Computed values

harmonic transition-state theory on r2SCAN+rVV10//rev-vdW-DF2 gives Ir(CH2CHCH2)* ⟶ Ir(CH2CCH2)* + H* at the Si-terminated (011) facet of IrSi (lattice constants b < a < c) (remark: the same calculation in rev-vdW-DF2 missed its lab check on barriers; the barrier may be too low, as DFT didn't follow the whole path) a base-10 logarithm of the forward reaction rate constant in s⁻¹ at 200 °C of 0.4, a base-10 logarithm of the forward reaction rate constant in s⁻¹ at 300 °C of 2.5, a base-10 logarithm of the forward reaction rate constant in s⁻¹ at 400 °C of 4.0 and a log10(k_rev/s⁻¹) at 300 °C, per site at unit coverages of 7.9. harmonic transition-state theory on optB88-vdW//rev-vdW-DF2 predicts that the reaction Si3H8* + Cl* → SiH3SiH2SiH2* + HCl* on Si-terminated ZrSi2(021) (axes c < a < b) (remark: the same calculation in rev-vdW-DF2 missed its lab check on barriers; a pose with a barely broken bond is lower; a lower minimum lies just before the saddle; probably too high; only an estimate, as no saddle converged; further bonds break past the saddle) has a log10 of the forward rate constant in s⁻¹ at 200 °C, per site at unit coverages of 3.3, a log10 of the forward rate constant in s⁻¹ at 300 °C, per site at unit coverages of 5.2 and a log10 of the forward rate constant in s⁻¹ at 400 °C, per site at unit coverages of 6.5. harmonic transition-state theory on rev-vdW-DF2 gives the reaction TaCp(CO)* → Ta(CO)* + (Cp)* on Al-terminated Al3Ta(110) (remark: this method missed its lab check on barriers; only an estimate, as no saddle converged) a base-10 logarithm of the forward reaction rate constant in s⁻¹ at 200 °C of -14.4, a base-10 logarithm of the forward reaction rate constant in s⁻¹ at 300 °C of -9.5, a base-10 logarithm of the forward reaction rate constant in s⁻¹ at 400 °C of -6.1 and a log10(k_rev/s⁻¹) at 300 °C, per site at unit coverages of 6.9. harmonic transition-state theory on RPBE//rev-vdW-DF2 gives the reaction Mo((CH3)3CN)2Cl2* → Mo(CH3C(CH2)(CH3)N)((CH3)3CN)Cl2* + H* on Mo(110) (remark: it probably has a faster way to split) a base-10 logarithm of the forward reaction rate constant in s⁻¹ at 200 °C of 5.3, a base-10 logarithm of the forward reaction rate constant in s⁻¹ at 300 °C of 6.6, a base-10 logarithm of the forward reaction rate constant in s⁻¹ at 400 °C of 7.6, a log10(k_rev/s⁻¹) at 300 °C, per site at unit coverages of 5.7 and a log10 of the reactive sticking probability at 300 °C of 0.0.